| Formula | Symmetry | Case | Theory | Remark | Result |
|---|---|---|---|---|---|
| trigonal PtSeTe | P3m1 | neutral Te vacancy (VTe), calculated in a cell of 27 atoms | DFT-PBEsol | doubtful | D(E) averaged from about 0.4 eV below to about 0.4 eV above EF 0.358 states/eV per atom |
| rhombohedral Sc₃BIn | R3̄m | - | DFT-r2SCAN | doubtful | D(E) averaged from about 0.4 eV below to about 0.4 eV above EF 0.706 states/eV per atom |
| trigonal TaSi₃C₄ | P3m1 | - | WC | - | D(E) averaged from about 0.4 eV below to about 0.4 eV above EF 0.283 states/eV per atom |
| HfZr4TiN6 | Cm | - | DFT-PBE | - | D(E) averaged from about 0.4 eV below to about 0.4 eV above EF 0.301 states/eV per atom |
| cubic PtInGa | F4̄3m | substitutional Sn on the Ga site (SnGa), 1/8 substitution | DFT-PBE | - | D(E) averaged from about 0.4 eV below to about 0.4 eV above EF 0.450 states/eV per atom |
| rock-salt InN | Fm-3m | - | DFT-PBEsol | - | D(E) averaged from about 0.4 eV below to about 0.4 eV above EF 0.170 states/eV per atom; G_VRH 104.5 GPa; isotropic Young's modulus in the Voigt–Reuss–Hill (VRH) scheme 262.5 GPa; elastic constant C11 286.6 GPa; elastic constant C12 124.9 GPa; elastic constant C44 124.1 GPa |
| orthorhombic TaW₂Si₆ | Fmmm | neutral W vacancy (VW), calculated in a cell of 27 atoms | DFT-PBE | doubtful: the average over energy may be far from the value at the Fermi level itself, and can even change the other way | D(E) averaged from about 0.4 eV below to about 0.4 eV above EF 0.282 states/eV per atom |
| trigonal Zr₂TaC₃ | P3̄m1 | neutral Zr vacancy (VZr), calculated in a cell of 24 atoms | DFT-r2SCAN | - | D(E) averaged from about 0.4 eV below to about 0.4 eV above EF 0.268 states/eV per atom |